Computed values

DFT-r2SCAN run on ZrTi₃Te₈, Zr(Ti)⁰ defect in a sheet, supercell of 36 atoms finished: thickness excluding van der Waals radii = 3.560 Å, mean outward displacement of first-shell atoms from the defect site = 0.100 Å, largest host-atom relaxation distance = 0.102 Å
HSE06+D3 run on NbS2H (R3m), sheet, 2 layers finished: thickness excluding van der Waals radii = 9.600 Å, mean layer spacing = 6.358 Å
DFT-r2SCAN run on TiSn₂S₆, vanadium atom occupying a Sn lattice site in a sheet, dopant: V, 25% finished: thickness excluding van der Waals radii = 2.897 Å, mean dopant–neighbour distance over the 6 closest atoms = 2.415 Å, change in the in-plane area per atom = -2.943 %
DFT-PBEsol run on Cs₄KH₅, (112̄0) surface slab, ca. 9 Å thick, in the ordered crystal's own setting, outermost Cs sites occupied by Li finished: thickness excluding van der Waals radii = 7.545 Å, nearest-neighbour distance from a substitution site to the rest of the slab = 1.803 Å
r²SCAN+D3(BJ) run on rhombohedral ZrSHBr (#160), 2D sheet, 4 layers thick finished: thickness excluding van der Waals radii = 23.51 Å, mean layer spacing = 6.662 Å
DFT-r2SCAN run on SiP (silicon monophosphide), V(Si)⁰ defect in a sheet, supercell of 64 atoms finished: thickness excluding van der Waals radii = 4.375 Å, mean outward displacement of first-shell atoms from the defect site = -0.610 Å, largest host-atom relaxation distance = 1.135 Å
DFT-r2SCAN run on Ga₂TeS, V(S)⁰ defect in a sheet, supercell of 32 atoms finished: thickness excluding van der Waals radii = 5.209 Å, mean outward displacement of first-shell atoms from the defect site = -0.250 Å, largest host-atom relaxation distance = 0.684 Å
DFT-r2SCAN run on ZrTe (zirconium monotelluride), V(Zr)⁰ defect in a sheet, supercell of 36 atoms finished: thickness excluding van der Waals radii = 4.321 Å, mean outward displacement of first-shell atoms from the defect site = -0.035 Å, largest host-atom relaxation distance = 0.108 Å
DFT-r2SCAN run on BiSbSeTe2, Br substituting for Te (next to 3 Bi) in a sheet, 12.5% Br finished: thickness excluding van der Waals radii = 7.052 Å, mean dopant–neighbour distance over the 3 closest atoms = 3.066 Å, change in the in-plane area per atom = 1.773 %
DFT-r2SCAN run on HfSn2S3Se3, neutral Sn-on-S antisite (next to 3 Sn) in a sheet, 27-atom cell finished: thickness excluding van der Waals radii = 4.004 Å, mean outward displacement of first-shell atoms from the defect site = 0.171 Å, largest host-atom relaxation distance = 0.574 Å
HSE06+D3 run on triclinic H₃CdSI₃ (#1), 2D sheet, 1L nanosheet finished: thickness excluding van der Waals radii = 3.369 Å, a-axis length = 4.544 Å, lattice parameter b = 8.847 Å
DFT-HSE06 run on PtSe₂Br₂, Se(Br)⁰ defect in a sheet, supercell of 20 atoms finished: thickness excluding van der Waals radii = 4.711 Å, mean outward displacement of first-shell atoms from the defect site = 0.005 Å, largest host-atom relaxation distance = 0.113 Å
DFT-r2SCAN run on Hf₃S₃Se₂Te, V(S)⁰ defect in a sheet, supercell of 36 atoms finished: thickness excluding van der Waals radii = 3.465 Å, mean outward displacement of first-shell atoms from the defect site = 0.420 Å, largest host-atom relaxation distance = 0.430 Å
DFT-PBEsol run on Bi₂O₂ClBr, V(Br)⁰ defect in a sheet, with -2% equibiaxial in-plane strain applied to a 24-atom cell finished: thickness excluding van der Waals radii = 5.639 Å, mean outward displacement of first-shell atoms from the defect site = -0.002 Å, largest host-atom relaxation distance = 0.045 Å
DFT-PBEsol run on CoCl₃ (cobaltic chloride), Cl(Co)⁰ defect in a sheet, supercell of 32 atoms finished: thickness excluding van der Waals radii = 3.562 Å, mean outward displacement of first-shell atoms from the defect site = 0.333 Å, largest host-atom relaxation distance = 0.698 Å
HSE06+D3 run on monoclinic HBiSe₂O₆ (#9), 2D sheet, 1L nanosheet finished: thickness excluding van der Waals radii = 5.014 Å, a-axis length = 4.688 Å, lattice parameter b = 4.745 Å
DFT-r2SCAN run on TiSnSSe3, neutral S vacancy (3-fold site) in a sheet, 36-atom cell finished: thickness excluding van der Waals radii = 3.328 Å, largest host-atom relaxation distance = 0.506 Å
DFT-r2SCAN run on SnWMoS₆, V(S)⁰ defect (next to 1 Sn and 2 W) in a sheet, supercell of 27 atoms finished: thickness excluding van der Waals radii = 3.308 Å, mean outward displacement of first-shell atoms from the defect site = 0.249 Å, largest host-atom relaxation distance = 1.532 Å
DFT-r2SCAN run on In₂Si₂P₃Br₃, Cd(In) defect in a sheet, dopant: Cd, 16.7% finished: thickness excluding van der Waals radii = 4.103 Å, mean dopant–neighbour distance over the 3 closest atoms = 2.497 Å, change in the in-plane area per atom = -0.349 %
DFT-HSE06 run on YFBr2, neutral Br vacancy in a sheet, 36-atom cell finished: thickness excluding van der Waals radii = 4.241 Å, mean outward displacement of first-shell atoms from the defect site = 0.487 Å, largest host-atom relaxation distance = 0.506 Å
DFT-r2SCAN run on ZrTiI₄, V(I)⁰ defect (site 2 of 4) in a sheet, supercell of 36 atoms finished: thickness excluding van der Waals radii = 4.370 Å, mean outward displacement of first-shell atoms from the defect site = -0.054 Å, largest host-atom relaxation distance = 0.169 Å
DFT-HSE06 run on Pt₂S₃Se, Te(S) defect (site 1 of 3) in a sheet, dopant: Te, 8.33% finished: thickness excluding van der Waals radii = 2.814 Å, mean dopant–neighbour distance over the 3 closest atoms = 2.613 Å, change in the in-plane area per atom = 1.561 %
DFT-r2SCAN run on Zr₂Se₃Te, V(Se)⁰ defect (site 1 of 3) in a sheet, supercell of 36 atoms finished: thickness excluding van der Waals radii = 3.636 Å, mean outward displacement of first-shell atoms from the defect site = 0.435 Å, largest host-atom relaxation distance = 0.446 Å
DFT-HSE06 run on VPt3S2Se6, Rh substituting for Pt (site 3 of 3) in a sheet, 16.7% Rh finished: thickness excluding van der Waals radii = 3.131 Å, mean dopant–neighbour distance over the 6 closest atoms = 2.453 Å, change in the in-plane area per atom = -0.853 %
DFT-HSE06 run on Si2Se, neutral Si-on-Se antisite in a sheet, 24-atom cell finished: thickness excluding van der Waals radii = 7.147 Å, mean outward displacement of first-shell atoms from the defect site = -0.074 Å, largest host-atom relaxation distance = 0.618 Å
DFT-r2SCAN run on SiSbSe₃, V(Se)⁰ defect in a sheet, supercell of 30 atoms finished: thickness excluding van der Waals radii = 3.849 Å, mean outward displacement of first-shell atoms from the defect site = -0.357 Å, largest host-atom relaxation distance = 0.358 Å
DFT-r2SCAN run on Ta₃CSe₃, V(C)⁰ defect in a sheet, supercell of 28 atoms finished: thickness excluding van der Waals radii = 5.887 Å, mean outward displacement of first-shell atoms from the defect site = -0.046 Å, largest host-atom relaxation distance = 0.068 Å
DFT-r2SCAN run on CuGeO₃ (copper metagermanate), V(Cu)⁰ defect in a sheet, supercell of 30 atoms (remark: not the ground state) finished: thickness excluding van der Waals radii = 6.307 Å, mean outward displacement of first-shell atoms from the defect site = 0.165 Å, largest host-atom relaxation distance = 0.280 Å
HSE06+D3 run on rhombohedral LuH₂Br (#166), 2D sheet, 1L nanosheet finished: thickness excluding van der Waals radii = 6.935 Å, a-axis length = 3.651 Å
DFT-r2SCAN run on LaTe₂S, V(Te)⁰ defect in a sheet, supercell of 32 atoms finished: thickness excluding van der Waals radii = 8.980 Å, mean outward displacement of first-shell atoms from the defect site = -0.050 Å, largest host-atom relaxation distance = 0.074 Å
HSE06+D3 run on γ-H₄NI, 2D sheet, 2 layers thick (remark: doubtful: two programs disagree under rVV10) finished: thickness excluding van der Waals radii = 8.176 Å
DFT-HSE06 run on Hf₂PtS₃Se₃, V(S)⁰ defect (site 2 of 3) in a sheet, supercell of 27 atoms finished: thickness excluding van der Waals radii = 3.371 Å, mean outward displacement of first-shell atoms from the defect site = 0.137 Å, largest host-atom relaxation distance = 0.254 Å